When Al5 Ta3 (space group #65) is calculated with SevenNet-0 (machine-learned potential) (remark: without LO-TO splitting), the highest zone-center phonon frequency is 331 cm-1.
When Bi3 Br2 I1 Sr6 (space group #12) is calculated with HISS, the longitudinal speed of sound in a polycrystal is 2.763 km/s, the transverse speed of sound in a polycrystal is 1.558 km/s and the elastic Debye temperature is 151.8 K.